According to transition-state theory on HSE06-D3(BJ)//r2SCAN+rVV10 (no better than guessing on published processes), the initial uptake of tricarbonyl(1,3-cyclohexadiene)ruthenium with no inhibitor on a-Si<sub>3</sub>N<sub>4</sub> (4.3 NH<sub>2</sub>/nm², 4.3 NH/nm²) vs. a-SiO<sub>2</sub> (4.1 OH/nm²) (precursor at 10 Pa) (remark: r2SCAN+rVV10 missed its lab check on sticking probabilities; first steps on ideal surfaces, not a film's selectivity; one patch of a glass that a learned potential made; the limits are for a further step that takes 1 s or no time; the slab has a lower form; this approach missed its lab check on selectivity; uptake on SiO2 may be too low) has a lower limit of log10 of the uptake rate on Si<sub>3</sub>N<sub>4</sub> over that on SiO<sub>2</sub> at 150 °C of -11.2, a lower limit of log10 of the uptake rate on Si<sub>3</sub>N<sub>4</sub> over that on SiO<sub>2</sub> at 250 °C of -8.8, a lower limit of log10 of the uptake rate on Si<sub>3</sub>N<sub>4</sub> over that on SiO<sub>2</sub> at 350 °C of -7.3, an upper limit of lg(R_Si<sub>3</sub>N<sub>4</sub>/R_SiO<sub>2</sub>) at T = 150 °C of -1.8, an upper limit of lg(R_Si<sub>3</sub>N<sub>4</sub>/R_SiO<sub>2</sub>) at T = 250 °C of -0.5 and an upper limit of lg(R_Si<sub>3</sub>N<sub>4</sub>/R_SiO<sub>2</sub>) at T = 350 °C of -0.5.